{"formula": "gallium(III) antimonide (GaSb)", "case": "chromium diffusing interstitially, charge state +1, unpaired electrons: 5", "xc": "DFT (r2SCAN)", "migration barrier for 3D diffusion [eV]": 0.38}
{"formula": "gallium mononitride (GaN)", "case": "aluminum–vacancy pair moving on the gallium sublattice, charge state -3", "xc": "CCSD(T) embedded in RPA+", "remark": "this method missed its lab check", "hopping barrier within the (0 0 1) plane [eV]": 2.19}
{"formula": "corundum aluminum(III) oxide", "sg": "No. 167", "case": "bromine diffusing interstitially, charge state -1", "xc": "hybrid DFT (HSE06)", "migration barrier for 3D diffusion [eV]": 1.54}
{"formula": "zincblende boron monoarsenide", "case": "sulfur diffusing interstitially, charge state 0", "xc": "RPA+ on r2SCAN's orbitals", "remark": "r2SCAN's gap at that k-point is only 0.44 eV in one structure, and the RPA is unsure at small gaps; this method missed its lab check", "activation energy for 3D migration [eV]": 1.09}